{"formula": "joséite-B (Bi4Te2S)", "xc": "DFT (LDA)", "C44 [GPa]": 37.13, "Poisson's ratio (Voigt–Reuss–Hill average)": 0.269}
{"formula": "trigonal AuCuIn2Sn4", "sg": "P3m1", "xc": "PET-MAD-S 1.6 (machine-learned potential)", "C44 [GPa]": 11.92, "Poisson's ratio (Voigt–Reuss–Hill average)": 0.385, "polycrystalline longitudinal sound velocity [km/s]": 3.131, "speed of sound (shear waves, polycrystal) [km/s]": 1.356, "Debye temperature (elastic) [K]": 156.8}
{"formula": "trigonal Hg5ZnS2Te4", "sg": "P3m1", "xc": "DFT-PBEsol", "C44 [GPa]": 12.88, "Poisson's ratio (Voigt–Reuss–Hill average)": 0.357, "polycrystalline longitudinal sound velocity [km/s]": 2.982, "speed of sound (shear waves, polycrystal) [km/s]": 1.407, "Debye temperature (elastic) [K]": 151.2}
{"formula": "cubic HfPdCdAl", "sg": "F-43m", "xc": "HISS", "C44 [GPa]": 51.44, "Poisson's ratio (Voigt–Reuss–Hill average)": 0.411}
{"formula": "trigonal Zn3Se2Te", "sg": "P3m1", "xc": "SevenNet-0 (machine-learned potential)", "C44 [GPa]": 14.28, "Poisson's ratio (Voigt–Reuss–Hill average)": 0.350, "polycrystalline longitudinal sound velocity [km/s]": 3.749, "speed of sound (shear waves, polycrystal) [km/s]": 1.801, "Debye temperature (elastic) [K]": 204.7}
{"formula": "tetragonal Lu2FeGaC", "sg": "P4/mmm", "xc": "PET-OMat-S (machine-learned potential)", "C44 [GPa]": 54.43, "Poisson's ratio (Voigt–Reuss–Hill average)": 0.249, "polycrystalline longitudinal sound velocity [km/s]": 4.558, "speed of sound (shear waves, polycrystal) [km/s]": 2.635, "Debye temperature (elastic) [K]": 339.8}
{"formula": "trigonal BaTaIrO6", "sg": "P312", "xc": "DFT-PBEsol", "C44 [GPa]": 32.21, "largest atomic spin magnetic moment [μ_B]": 1.108, "Poisson's ratio (Voigt–Reuss–Hill average)": 0.340, "polycrystalline longitudinal sound velocity [km/s]": 4.402, "speed of sound (shear waves, polycrystal) [km/s]": 2.165, "Debye temperature (elastic) [K]": 291.2}
{"formula": "tetragonal HfNbAg", "sg": "I4mm", "case": "fixed HfZrAg cell", "xc": "DFT-PBEsol", "C44 [GPa]": 24.27}
{"formula": "tetragonal Fe3Ir4", "sg": "I4/mmm", "xc": "MACE-MPA-0 (machine-learned potential)", "C44 [GPa]": 151.3, "Poisson's ratio (Voigt–Reuss–Hill average)": 0.277, "polycrystalline longitudinal sound velocity [km/s]": 4.741, "speed of sound (shear waves, polycrystal) [km/s]": 2.633, "Debye temperature (elastic) [K]": 367.6}
{"formula": "rhombohedral Ba2PbRu3O9", "sg": "R-3m", "xc": "SevenNet-l3i5 (machine-learned potential)", "C44 [GPa]": 9.82, "Poisson's ratio (Voigt–Reuss–Hill average)": 0.401, "polycrystalline longitudinal sound velocity [km/s]": 4.413, "speed of sound (shear waves, polycrystal) [km/s]": 1.796, "Debye temperature (elastic) [K]": 250.8}
{"formula": "FeRh2Al3", "sg": "P4/mmm", "xc": "DFT-r2SCAN", "C44 [GPa]": 132.8, "Poisson's ratio (Voigt–Reuss–Hill average)": 0.243, "polycrystalline longitudinal sound velocity [km/s]": 7.154, "speed of sound (shear waves, polycrystal) [km/s]": 4.167, "Debye temperature (elastic) [K]": 591.5}
{"formula": "tetragonal Ti5MoRh4", "sg": "P4/mmm", "xc": "MACE-MPA-0 (machine-learned potential)", "C44 [GPa]": 46.56, "Poisson's ratio (Voigt–Reuss–Hill average)": 0.385, "polycrystalline longitudinal sound velocity [km/s]": 5.239, "speed of sound (shear waves, polycrystal) [km/s]": 2.268, "Debye temperature (elastic) [K]": 308.1}
{"formula": "tetragonal LiAgAl2Se4", "sg": "I-4", "xc": "MACE-MPA-0 (machine-learned potential)", "C44 [GPa]": 24.90, "Poisson's ratio (Voigt–Reuss–Hill average)": 0.320, "polycrystalline longitudinal sound velocity [km/s]": 3.958, "speed of sound (shear waves, polycrystal) [km/s]": 2.039, "Debye temperature (elastic) [K]": 233.7}
{"formula": "rock-salt InSe", "sg": "Fm-3m", "case": "pressurized to 1.5 GPa", "xc": "DFT-r2SCAN", "C44 [GPa]": 16.55, "Poisson's ratio (Voigt–Reuss–Hill average)": 0.383, "polycrystalline longitudinal sound velocity [km/s]": 3.643, "speed of sound (shear waves, polycrystal) [km/s]": 1.588, "Debye temperature (elastic) [K]": 183.6, "experiment": "InSe (hexagonal) at ambient pressure: Debye temperature = 190 K"}
{"formula": "hexagonal RbGeBi", "sg": "P63mc", "xc": "DFT-r2SCAN", "C44 [GPa]": 14.07, "Poisson's ratio (Voigt–Reuss–Hill average)": 0.250, "polycrystalline longitudinal sound velocity [km/s]": 2.838, "speed of sound (shear waves, polycrystal) [km/s]": 1.638, "Debye temperature (elastic) [K]": 163.4}
{"formula": "tetragonal Ti5MoCu2", "sg": "I4/mmm", "xc": "MACE-MPA-0 (machine-learned potential)", "C44 [GPa]": 45.32, "Poisson's ratio (Voigt–Reuss–Hill average)": 0.346, "polycrystalline longitudinal sound velocity [km/s]": 5.068, "speed of sound (shear waves, polycrystal) [km/s]": 2.456, "Debye temperature (elastic) [K]": 329.0}
{"formula": "LiVPtCd", "sg": "F-43m", "xc": "DFT-r2SCAN", "C44 [GPa]": 67.42, "Poisson's ratio (Voigt–Reuss–Hill average)": 0.352, "polycrystalline longitudinal sound velocity [km/s]": 4.441, "speed of sound (shear waves, polycrystal) [km/s]": 2.119, "Debye temperature (elastic) [K]": 288.1}
{"formula": "trigonal Cd2ZnS2Te", "sg": "P3m1", "xc": "DFT (LDA)", "C44 [GPa]": 15.26, "Poisson's ratio (Voigt–Reuss–Hill average)": 0.380, "polycrystalline longitudinal sound velocity [km/s]": 4.135, "speed of sound (shear waves, polycrystal) [km/s]": 1.820, "Debye temperature (elastic) [K]": 210.5}
{"formula": "rhombohedral ordered Hg0.2Mg0.8S0.2Se0.8", "sg": "R3m", "xc": "PET-MAD-S 1.6 (machine-learned potential)", "C44 [GPa]": 15.76, "Poisson's ratio (Voigt–Reuss–Hill average)": 0.343, "polycrystalline longitudinal sound velocity [km/s]": 4.201, "speed of sound (shear waves, polycrystal) [km/s]": 2.056, "Debye temperature (elastic) [K]": 231.2}
{"formula": "trigonal KNa2Cl3", "sg": "P-3m1", "xc": "PET-OMAD-S (machine-learned potential)", "C44 [GPa]": 17.06, "Poisson's ratio (Voigt–Reuss–Hill average)": 0.255, "polycrystalline longitudinal sound velocity [km/s]": 4.303, "speed of sound (shear waves, polycrystal) [km/s]": 2.466, "Debye temperature (elastic) [K]": 280.3}
{"formula": "tetragonal La2Pt4Al3Si", "sg": "P-4m2", "xc": "PET-OMat-S (machine-learned potential)", "C44 [GPa]": 43.38, "Poisson's ratio (Voigt–Reuss–Hill average)": 0.425, "polycrystalline longitudinal sound velocity [km/s]": 3.784, "speed of sound (shear waves, polycrystal) [km/s]": 1.363, "Debye temperature (elastic) [K]": 171.6}
{"formula": "trigonal Mg3Zn3Se5Te", "sg": "P3m1", "xc": "PET-OMat-S (machine-learned potential)", "C44 [GPa]": 16.57, "Poisson's ratio (Voigt–Reuss–Hill average)": 0.320, "polycrystalline longitudinal sound velocity [km/s]": 4.161, "speed of sound (shear waves, polycrystal) [km/s]": 2.141, "Debye temperature (elastic) [K]": 240.1}
{"formula": "Er2NO", "sg": "R-3m", "xc": "SevenNet-l3i5 (machine-learned potential)", "remark": "not the ground state", "C44 [GPa]": 93.13, "Poisson's ratio (Voigt–Reuss–Hill average)": 0.271, "polycrystalline longitudinal sound velocity [km/s]": 5.118, "speed of sound (shear waves, polycrystal) [km/s]": 2.869, "Debye temperature (elastic) [K]": 396.8}
{"formula": "rhombohedral Fe6Si", "sg": "R-3m", "xc": "MACE-MPA-0 (machine-learned potential)", "C44 [GPa]": 73.57, "Poisson's ratio (Voigt–Reuss–Hill average)": 0.301, "polycrystalline longitudinal sound velocity [km/s]": 6.298, "speed of sound (shear waves, polycrystal) [km/s]": 3.360, "Debye temperature (elastic) [K]": 495.0}